DFT results

| compound | space group | system | method | remark | result |
|---|---|---|---|---|---|
| ScNi6P4 | #187 | - | LDA | - | density of states within about 0.4 eV of the Fermi energy 0.541 states/eV per atom |
| Pd3Zn2O8 | #12 | (110) facet, film 10.0 angstroms in thickness | rev-vdW-DF2 | - | ionization potential (IP) 6.5 eV |
| Sc4AsSe4 | #87 | (001) facet, film 8.1 angstroms in thickness | r2SCAN | - | specific surface energy 0.4 J m-2 |
| VCo8 | #139 | neutral H interstitial defect (H_i), 27 atoms per supercell | r²SCAN+rVV10 | doubtful | density of states within about 0.4 eV of the Fermi energy 0.823 states/eV per atom; spin polarization near the Fermi level -59.46 %; total spin moment per cell 35.17 μB; largest atomic spin magnetic moment 1.773 μB |
| CdHgSe2 | Cm | (010) surface, 8.7 Å film | rev-vdW-DF2 | doubtful: it includes the strain energy of another functional's geometry | specific surface energy 0.3 J m-2 |
| Hf3TiS3Se5 | Pm | - | r²SCAN+D3(BJ) | - | average layer spacing d_avg 6.064 Å |
| Nb10CuRh | C2/m | - | r2SCAN | - | B0 184 GPa |
| Sb2AsS2 | C2/m | - | HISS | - | calculated largest spacing between adjacent energy levels near the Fermi level 0.841 eV; calculated HOMO-LUMO energy gap ΔEHL 0.841 eV |
| ScZr8 | I4/mmm | (001) surface, 8.8 Å film | r2SCAN | - | specific surface energy 1.5 J m-2 |
| Ti5Ni7 | #164 | (10-10) facet, film 8.2 angstroms in thickness | HISS | - | calculated band-gap energy 0.0 eV |
| Ti3Br2Cl4 | #1 | - | RPA@r²SCAN | - | formation energy -1.6 eV per atom |
| Cu8In3Sn | #156 | neutral In vacancy (V_In) (next to 12 Cu, 1 In and 3 Sn), 36 atoms per supercell | HSE06 | - | density of states within about 0.4 eV of the Fermi energy 0.224 states/eV per atom |
| Hf2Zr3CrN6 | #164 | - | HSE06 | - | largest atomic spin magnetic moment 2.193 μB |
| Ta3WC3 | #160 | (11-20) facet, film 6.1 angstroms in thickness | vdW-DF-C09 | doubtful: it includes the strain energy of another functional's geometry | specific surface energy 3.8 J m-2 |
| Zr4PtGa | #97 | (100) facet, film 10.0 angstroms in thickness | PET-OMat-S (machine-learned potential) | - | specific surface energy 1.7 J m-2 |
| Hf2Zr2S3Se5 | P1 | P substituting for Se (site 4 of 5), 1 in 10 | rVV10 | - | substitutional energy 1.8 eV |